Calculated properties

gas-phase reaction Ru(Me-amd)2 + H2O → Ru(OH)(Me-amd) + HMe-amd, Me-amd: N,N'-dimethylacetamidinato
functional: transition-state theory on ωB97M-V//PBE0-D3(BJ)
remark: not checked against measurements; the saddle lies below the separated products; the barrier from the reactants' complex may be much higher
decadic logarithm of the rate per molecule (s⁻¹) at T = 300 °C with 100 Pa of the co-reactant: -1.7
decadic logarithm of the rate per molecule (s⁻¹) at T = 400 °C with 100 Pa of the co-reactant: 0.0

the gas-phase reaction Sc(OMe)3 + NH3 → Sc(NH2)(OMe)2 + MeOH
functional: transition-state theory on r2SCAN-D4//PBE0-D3(BJ)
remark: not checked against measurements; the saddle lies below the separated products; the reactants first form a complex; the barrier from the reactants' complex may be much higher
decadic logarithm of the rate per molecule (s⁻¹) at T = 200 °C with 100 Pa of the co-reactant: -0.4
decadic logarithm of the rate per molecule (s⁻¹) at T = 300 °C with 100 Pa of the co-reactant: 1.1